Calculated properties

We ran RPBE on rescaled r2SCAN geometries on the point defect P<sub>i</sub> in Ti [P6<sub>3</sub>/mmc] (under 1 bar of P2, if no compound forms) (remark: not checked against measurements; beyond the dilute limit, so only a formal value) and found that its log10 of the solubility in P atoms per host atom (100 °C) is 16.5, its log10 of the solubility in P atoms per host atom (400 °C) is 7.0 and its log10 of the solubility in P atoms per host atom (800 °C) is 2.6.